Relaxed structures from a DFT study of an ordered monolayer of the sulfonic acid C18H38O3S (R-SO3H → RSO3* + H*, R = octadecyl, H* on a surface anion) on bare wurtzite ZnO(10-10)

They can include metastable forms, forms that only their symmetry keeps from distorting, and reference structures, such as a clean host or a free molecule. Many lattices were held, and may come from another functional. Learned potentials proposed many of the starting structures, and made any amorphous part.

A slab (36 C, 76 H, 46 O, 2 S and 40 Zn atoms), relaxed in rev-vdW-DF2 with the first 40 atoms held:
200
Lattice="-12.9026 5.1962 0 -3.2257 -5.1962 0 0 0 54" pbc="T T F"
O -8.066 -3.225 1
O -4.84 -3.225 1
O -14.517 1.971 1
O -11.291 1.972 1
O -8.066 1.972 1
Zn -14.521 0.163 1.344
Zn -11.295 0.163 1.344
Zn -8.07 0.163 1.344
Zn -4.844 0.163 1.344
Zn -1.618 0.163 1.344
Zn -6.453 -2.618 1.815
Zn -3.227 -2.618 1.815
Zn -12.904 2.578 1.815
Zn -9.678 2.578 1.815
Zn -6.453 2.578 1.815
O -12.908 -0.656 1.964
O -9.682 -0.656 1.964
O -6.457 -0.656 1.964
O -3.231 -0.656 1.964
O -12.908 4.541 1.964
O -6.449 -3.256 3.765
O -3.223 -3.256 3.765
O -12.9 1.941 3.765
O -9.674 1.941 3.765
O -6.449 1.941 3.765
Zn -12.903 -0.017 3.878
Zn -9.678 -0.017 3.878
Zn -6.452 -0.017 3.878
Zn -3.227 -0.017 3.878
Zn -12.903 5.179 3.878
Zn -8.061 -2.64 4.675
Zn -4.836 -2.64 4.675
Zn -14.513 2.556 4.675
Zn -11.287 2.556 4.675
Zn -8.061 2.556 4.675
O -11.29 -0.666 4.758
O -8.065 -0.666 4.758
O -4.839 -0.666 4.758
O -1.613 -0.666 4.758
O -11.29 4.53 4.758
O -4.829 -3.242 6.611
Zn -8.056 -0.014 6.642
O -14.506 1.948 6.586
O -11.276 1.938 6.594
O -4.842 1.928 6.58
O -8.074 1.964 6.599
Zn -4.823 -0.06 6.665
Zn -14.507 -0.033 6.651
Zn -11.299 -0.044 6.653
Zn -1.613 -0.036 6.665
Zn -6.446 2.585 7.531
Zn -6.472 -2.667 7.558
Zn -3.198 -2.621 7.559
O -12.91 -0.678 7.61
O -6.463 -0.677 7.589
O -9.663 -0.626 7.606
O -3.215 -0.64 7.644
Zn -9.682 2.532 7.61
Zn -12.89 2.558 7.553
O -12.885 4.544 7.607
Zn -6.361 0.007 9.449
O -12.908 1.912 9.422
O -6.442 1.973 9.406
O -6.475 -3.25 9.496
O -3.189 -3.273 9.477
Zn -12.825 -0.067 9.498
Zn -9.75 -0.054 9.508
Zn -0.071 -0.049 9.502
O -9.685 1.937 9.545
Zn -3.193 -0.058 9.634
Zn -4.821 -2.479 10.136
Zn -8.086 -2.696 10.444
Zn -1.582 -2.543 10.395
O -8.035 -0.661 10.409
O -4.856 -0.636 10.446
Zn -8.041 2.611 10.426
O -11.281 4.461 10.441
O -11.283 -0.678 10.467
O -1.582 -0.649 10.487
Zn -11.333 2.43 10.474
H -14.489 -0.318 11.334
H -7.953 -0.238 11.299
O -7.57 1.538 12.108
O -14.284 1.616 12.127
O -8.415 -2.995 12.36
O -11.842 2.006 12.353
H -10.415 -1.034 12.752
S -13.077 1.486 13.023
S -6.483 1.959 13.084
H -12.684 4.375 13.323
H -1.545 -1.008 13.414
O -12.965 0.134 13.525
C -10.252 -1.64 13.663
H -9.87 1.033 14.003
C -13.512 4.066 13.986
H -3.449 -3.598 14.139
H -11.246 -1.823 14.104
H -8.295 -0.864 14.231
O -6.338 1.022 14.168
C -13.326 2.606 14.389
H -5.159 -3.866 14.509
C -9.313 -0.947 14.65
C -4.138 -3.961 14.927
C -9.877 0.449 14.944
H -14.195 2.207 14.939
H -12.425 2.469 15.01
H -3.687 -1.2 15.151
C -0.616 -0.235 15.229
H -10.942 0.347 15.223
H -9.853 3.134 15.224
H -9.237 -1.543 15.577
H -5.366 -1.496 15.602
H -12.532 4.883 15.727
H -8.087 1.35 15.777
C -4.325 -1.608 15.961
H -1.36 -0.613 15.956
C -9.156 1.245 16.032
C -4.008 -3.088 16.177
C -9.798 2.624 16.207
H -12.988 0.191 16.301
H -3.857 1.134 16.265
H -10.849 2.491 16.532
H -2.978 -3.186 16.581
H -5.51 0.817 16.785
H -11.263 -1.522 16.918
H -4.673 -3.489 16.968
H -9.195 0.692 16.989
C -4.453 0.7 17.092
C -4.126 -0.787 17.236
C -9.1 3.544 17.207
C -13.001 -0.284 17.302
H -7.193 -1.77 17.449
H -12.989 2.502 17.38
H -3.077 -0.898 17.58
H -14.071 -0.425 17.553
H -8.829 -2.108 18.035
H -4.751 -1.218 18.044
H -11.294 0.782 18.107
H -9.086 3.065 18.204
C -7.756 -2.226 18.288
C -12.372 0.656 18.33
C -4.194 1.481 18.38
C -13.046 2.027 18.379
H -13.006 4.813 18.424
H -14.127 1.898 18.586
H -6.355 -3.829 18.669
H -7.243 0.486 18.664
H -4.779 1.028 19.205
H -11.356 3.083 19.226
H -8.863 0.149 19.288
H -12.419 0.188 19.332
C -12.443 2.973 19.416
C -13.1 4.353 19.427
H -3.395 -3.255 19.472
C -7.785 0.025 19.513
C -7.45 -1.465 19.579
H -1.285 -0.958 19.604
H -6.377 -1.586 19.826
H -7.255 2.727 19.88
H -14.653 0.217 20.301
H -8.008 -1.927 20.417
H -12.528 2.516 20.421
C -3.499 -3.713 20.476
H -3.463 -0.924 20.522
C -15.741 0.104 20.474
H -8.872 2.381 20.507
H -4.588 -3.83 20.642
C -7.792 2.267 20.733
C -7.448 0.78 20.799
H -10.547 -0.22 21.048
H -6.369 0.661 21.017
H -1.837 -2.65 21.368
C -2.927 -2.763 21.528
C -3.587 -1.384 21.522
H -12.615 4.843 21.479
H -7.984 0.314 21.65
H -3.569 1.385 21.555
H -4.678 -1.501 21.668
H -12.148 -0.584 21.704
C -11.064 -0.673 21.917
C -10.69 -2.153 22.009
H -9.609 -2.247 22.23
H -10.601 2.082 22.2
H -3.038 -3.22 22.531
H -1.941 -0.326 22.45
C -3.034 -0.436 22.587
C -3.69 0.945 22.563
H -4.779 0.83 22.715
H -12.203 1.72 22.882
H -7.993 2.582 22.866
C -11.118 1.607 23.051
C -10.733 0.132 23.173
H -9.651 0.046 23.386
H -5.268 -3.15 23.479
C -6.354 -3.292 23.612
H -6.831 -2.3 23.552
H -3.171 -0.889 23.588
H -11.251 -0.317 24.041
H -10.86 2.174 23.959
H -6.514 -3.681 24.631

A slab (36 C, 76 H, 46 O, 2 S and 40 Zn atoms), relaxed in rev-vdW-DF2 with the first 40 atoms held:
200
Lattice="-12.9026 5.1962 0 -3.2257 -5.1962 0 0 0 54" pbc="T T F"
O -8.066 -3.225 1
O -4.84 -3.225 1
O -14.517 1.971 1
O -11.291 1.972 1
O -8.066 1.972 1
Zn -14.521 0.163 1.344
Zn -11.295 0.163 1.344
Zn -8.07 0.163 1.344
Zn -4.844 0.163 1.344
Zn -1.618 0.163 1.344
Zn -6.453 -2.618 1.815
Zn -3.227 -2.618 1.815
Zn -12.904 2.578 1.815
Zn -9.678 2.578 1.815
Zn -6.453 2.578 1.815
O -12.908 -0.656 1.964
O -9.682 -0.656 1.964
O -6.457 -0.656 1.964
O -3.231 -0.656 1.964
O -12.908 4.541 1.964
O -6.449 -3.256 3.765
O -3.223 -3.256 3.765
O -12.9 1.941 3.765
O -9.674 1.941 3.765
O -6.449 1.941 3.765
Zn -12.903 -0.017 3.878
Zn -9.678 -0.017 3.878
Zn -6.452 -0.017 3.878
Zn -3.227 -0.017 3.878
Zn -12.903 5.179 3.878
Zn -8.061 -2.64 4.675
Zn -4.836 -2.64 4.675
Zn -14.513 2.556 4.675
Zn -11.287 2.556 4.675
Zn -8.061 2.556 4.675
O -11.29 -0.666 4.758
O -8.065 -0.666 4.758
O -4.839 -0.666 4.758
O -1.613 -0.666 4.758
O -11.29 4.53 4.758
O -4.846 -3.256 6.583
Zn -8.066 -0.031 6.649
O -11.279 1.928 6.583
O -14.519 1.956 6.607
O -8.032 1.954 6.597
O -4.851 1.953 6.596
Zn -11.276 -0.06 6.654
Zn -14.521 -0.024 6.651
Zn -4.828 -0.03 6.662
Zn -1.616 -0.043 6.662
Zn -3.258 -2.618 7.548
Zn -12.879 2.549 7.534
Zn -9.658 2.551 7.532
Zn -6.46 -2.631 7.56
O -12.911 -0.654 7.604
O -9.665 -0.67 7.616
O -6.46 -0.634 7.609
O -3.219 -0.648 7.618
Zn -6.436 2.534 7.633
O -12.888 4.53 7.622
O -6.444 -3.228 9.429
O -9.64 1.937 9.407
O -3.264 -3.273 9.462
Zn -12.796 -0.095 9.498
Zn -9.73 -0.05 9.502
Zn -6.364 -0.033 9.502
Zn -0.111 -0.025 9.513
O -12.873 1.897 9.468
Zn -3.199 -0.015 9.578
O -6.434 1.965 9.574
Zn -1.625 -2.521 10.094
Zn -4.862 -2.511 10.421
O -8.057 -0.691 10.438
O -4.815 -0.607 10.446
Zn -11.245 2.448 10.378
O -11.296 4.521 10.415
Zn -8.004 -2.754 10.522
O -1.609 -0.707 10.465
O -11.266 -0.65 10.499
Zn -8.074 2.63 10.473
H -8.082 -0.28 11.334
H -14.504 -0.492 11.378
O -5.098 -3.461 12.14
O -8.597 1.57 12.133
O -10.935 2.385 12.318
O -7.496 -2.895 12.428
H -3.716 -0.384 12.484
H -10.505 -0.249 12.974
S -6.25 -3.438 13.095
S -9.716 1.934 13.088
H -2.799 -2.658 13.324
H -1.334 -0.633 13.372
C -3.385 0.046 13.446
C -10.207 0.39 13.824
C -2.2 -0.705 14.053
H -4.252 0.07 14.128
O -9.332 2.902 14.083
H -9.754 -2.259 14.242
H -8.185 -0.346 14.155
O -5.946 -2.729 14.315
C -2.571 -2.171 14.295
H -15.044 0.246 14.406
H -11.118 0.636 14.396
H -13.463 2.207 14.446
C -9.138 -0.25 14.707
H -3.517 -2.22 14.866
H -1.909 -0.228 15.006
C -14.402 2.225 15.035
C -9.614 -1.637 15.147
H -6.001 0.908 15.334
C -14.856 0.797 15.35
H -10.615 -1.557 15.61
H -8.942 0.397 15.58
H -7.636 -2.315 15.674
H -12.919 -0.127 15.66
H -11.438 3.256 15.714
H -2.931 -4.353 15.869
H -14.154 2.741 15.984
C -8.653 -2.348 16.093
C -13.87 0.006 16.21
H -5.428 -1.341 16.324
C -5.826 1.389 16.319
H -3.82 0.619 16.546
C -11.171 3.827 16.623
H -6.801 1.34 16.845
H -10.936 1.061 16.943
H -9.235 2.906 16.867
H -8.61 -1.817 17.062
H -13.624 0.593 17.117
C -4.785 0.58 17.09
H -12.11 3.952 17.198
H -4.818 -3.648 17.332
C -5.199 -0.875 17.3
H -3.209 -1.718 17.438
C -10.17 3.021 17.449
H -6.147 -0.903 17.875
C -10.679 1.638 17.854
C -4.147 -1.709 18.028
H -10.429 -1.111 18.144
H -8.722 0.758 18.125
H -4.592 1.059 18.069
C -4.597 -3.145 18.294
H -11.627 1.741 18.417
H -9.896 3.592 18.358
H -2.637 -4.045 18.507
H -1.091 -0.728 18.535
C -9.674 0.842 18.687
H -5.557 -3.125 18.847
H -3.892 -1.224 18.991
C -3.578 -3.962 19.086
C -10.157 -0.558 19.064
H -6.548 1.881 19.192
H -8.167 -1.382 19.284
C -0.85 -0.162 19.457
H -9.426 1.409 19.606
H -11.091 -0.483 19.654
H -13.496 2.279 19.735
C -9.12 -1.362 19.85
H -11.8 4.149 19.76
H -3.314 -3.414 20.011
H -1.807 -0.07 20.009
C -6.329 2.399 20.146
H -5.926 -0.35 20.233
C -12.762 4.234 20.302
H -4.332 1.597 20.376
H -7.284 2.41 20.706
C -13.267 2.839 20.663
H -8.89 -0.84 20.8
H -12.998 0.091 20.88
C -5.291 1.595 20.93
H -11.312 1.971 20.983
H -5.318 -2.588 21.216
C -5.718 0.152 21.198
H -14.229 2.929 21.203
H -12.537 4.795 21.229
H -3.722 -0.658 21.438
C -12.284 2.031 21.51
H -6.679 0.153 21.75
C -12.772 0.618 21.828
H -8.307 -3.093 21.891
H -9.223 3.064 21.917
C -4.69 -0.668 21.978
H -10.802 -0.237 22.106
C -5.132 -2.116 22.199
H -13.732 0.673 22.376
H -3.145 -2.978 22.479
H -12.081 2.573 22.454
C -11.774 -0.211 22.637
H -6.105 -2.12 22.724
C -9.022 3.553 22.89
C -4.124 -2.954 22.986
H -4.498 -0.186 22.957
H -4.466 -3.995 23.1
H -7.052 2.66 23.173
H -9.994 3.58 23.417
H -11.578 0.289 23.605
C -8.025 2.716 23.689
H -8.386 1.685 23.837
H -3.965 -2.539 23.995
H -7.845 3.156 24.683

A slab (36 C, 76 H, 46 O, 2 S and 40 Zn atoms), relaxed in rev-vdW-DF2 with the first 40 atoms held:
200
Lattice="3.2257 10.3924 0 -6.4513 5.1962 0 0 0 54" pbc="T T F"
O -1.615 1.972 1
O -4.84 7.168 1
O -1.615 7.168 1
O 1.611 7.168 1
O -1.615 12.364 1
Zn -4.844 5.359 1.344
Zn -1.618 5.359 1.344
Zn 1.607 5.359 1.344
Zn -1.618 10.555 1.344
Zn 1.607 10.555 1.344
Zn -0.001 2.578 1.815
Zn -3.227 7.774 1.815
Zn -0.001 7.774 1.815
Zn -3.227 12.97 1.815
Zn -0.001 12.97 1.815
O -3.231 4.541 1.964
O -0.005 4.541 1.964
O -3.231 9.737 1.964
O -0.005 9.737 1.964
O -3.231 14.933 1.964
O 0.003 1.941 3.765
O -3.223 7.137 3.765
O 0.003 7.137 3.765
O -3.223 12.333 3.765
O 0.003 12.333 3.765
Zn -3.227 5.179 3.878
Zn -0.001 5.179 3.878
Zn -3.227 10.376 3.878
Zn -0.001 10.376 3.878
Zn -3.227 15.572 3.878
Zn -1.61 2.556 4.675
Zn -4.836 7.752 4.675
Zn -1.61 7.752 4.675
Zn 1.616 7.752 4.675
Zn -1.61 12.948 4.675
O -4.839 4.53 4.758
O -1.613 4.53 4.758
O -4.839 9.726 4.758
O -1.613 9.726 4.758
O 1.612 9.726 4.758
O -1.584 1.941 6.605
Zn -4.867 5.181 6.648
O -1.63 7.128 6.58
O 1.617 7.145 6.609
O -4.886 7.157 6.6
Zn -1.598 10.359 6.645
O -1.602 12.339 6.585
Zn -1.608 5.14 6.663
Zn 1.582 5.149 6.658
Zn 1.631 10.351 6.657
Zn -3.251 7.754 7.531
Zn -3.201 12.952 7.544
Zn 0.02 12.953 7.544
O -3.258 4.539 7.575
O -0.01 4.547 7.64
Zn -0.03 7.718 7.551
O -3.218 9.742 7.564
O 0.006 9.709 7.593
Zn -0.008 2.564 7.662
O -3.219 14.937 7.666
Zn -3.156 5.17 9.448
O -3.274 7.141 9.406
Zn -3.347 10.313 9.449
O 0.012 12.332 9.424
O -0.048 7.105 9.477
Zn 0.088 10.369 9.463
O -3.19 12.309 9.47
O -0.024 1.949 9.596
Zn -0.019 5.078 9.634
Zn 3.139 10.385 9.567
Zn 1.601 7.832 10.132
O -1.618 9.702 10.34
Zn -1.672 7.654 10.4
Zn -1.579 12.887 10.419
Zn -1.668 2.649 10.497
O -4.84 4.491 10.473
O -1.67 4.558 10.455
Zn -4.83 7.822 10.494
O -4.832 9.726 10.462
O 1.588 9.679 10.475
H -1.66 10.092 11.244
H -4.715 4.923 11.352
O -4.251 6.708 12.147
O -1.378 11.907 12.141
H 0.424 9.789 12.332
O -2.197 2.046 12.371
O -1.921 7.511 12.351
S -3.239 7.368 13.067
S -0.174 11.902 13.072
H -1.973 4.591 13.281
H 1.919 8.07 13.348
C 0.122 10.162 13.327
O -3.718 8.617 13.611
H -0.852 9.732 13.614
H -0.837 5.775 13.948
H 2.124 10.426 14.109
C -1.769 5.224 14.162
C 1.517 8.352 14.343
O -0.456 12.56 14.325
H -0.575 2.756 14.402
C -2.911 6.209 14.395
C 1.209 9.854 14.351
H -3.215 11.345 14.431
H 0.574 7.783 14.462
H -3.869 5.698 14.578
C -0.477 3.341 15.336
H 0.501 3.854 15.27
H -2.707 6.863 15.259
H -2.995 13.682 15.296
C -1.609 4.363 15.419
H 0.882 10.174 15.357
C -3.644 11.625 15.411
C -3.942 13.124 15.425
H -1.914 9.461 15.512
H -4.591 11.056 15.495
H -2.555 3.829 15.607
H -5.776 6.04 15.601
H -1.439 5.022 16.292
H 2.108 8.218 16.417
H -1.758 11.796 16.444
H -1.456 1.842 16.542
C -0.497 2.395 16.537
H -0.553 7.581 16.543
C -2.337 9.716 16.502
C -2.688 11.203 16.528
C -5.789 6.6 16.557
H -4.833 7.16 16.598
H -3.265 9.116 16.585
H -4.566 4.119 16.806
H -0.484 2.986 17.474
C -0.987 7.813 17.537
H -0.433 9.906 17.514
H -3.134 11.456 17.51
H 0.777 5.645 17.583
H -1.912 7.206 17.615
C -1.355 9.296 17.595
H 2.895 10.214 17.646
C -5.847 5.609 17.718
C -4.651 4.662 17.768
H -3.718 5.255 17.865
H -0.164 12.585 18.026
H 0.92 7.973 18.549
H -0.597 5.293 18.638
C 0.337 5.886 18.571
C -0.009 7.374 18.627
H -1.784 9.529 18.589
H -5.915 6.167 18.672
H -4.45 8.864 18.651
H -2.413 13.428 18.794
C -1.498 14.042 18.909
C -0.279 13.124 18.986
H -2.59 3.347 19.097
H 1.056 10.717 19.27
H -0.44 7.612 19.62
C -4.857 9.136 19.645
H -4.207 11.201 19.589
H 0.644 3.377 19.748
C 1.295 5.439 19.675
H -3.129 6.961 19.657
H -4.84 4.188 19.87
H -1.255 11.48 19.992
C -0.356 12.114 20.129
C 0.878 11.22 20.24
H -1.453 1.457 20.423
H 2.176 8.773 20.484
H -1.791 5.049 20.598
H 0.869 5.709 20.661
H -4.496 6.604 20.719
C -3.556 7.187 20.655
C -3.884 8.678 20.732
H -2.946 9.264 20.654
H -0.508 12.649 21.086
H -0.136 9.545 21.151
C 0.761 10.167 21.342
C 1.984 9.26 21.46
H -3.17 4.622 21.613
C -2.239 5.218 21.595
C -2.59 6.7 21.736
H -1.661 7.303 21.701
H -4.307 8.913 21.728
H 2.88 9.877 21.672
H -3.17 12.008 21.693
H 0.95 7.565 22.312
H 0.579 10.668 22.312
H -1.032 3.646 22.522
C 1.839 8.186 22.538
C -1.287 4.708 22.676
H -0.345 5.282 22.68
H -3.032 6.884 22.735
C -3.387 12.479 22.67
H -2.072 10.002 22.91
H -2.5 13.1 22.91
H 1.629 8.669 23.512
H -4.42 10.764 23.482
H -1.734 4.805 23.679
C -3.542 11.389 23.731
C -2.304 10.503 23.863
H -1.42 11.098 24.146
H -2.44 9.722 24.628
H -3.771 11.859 24.705
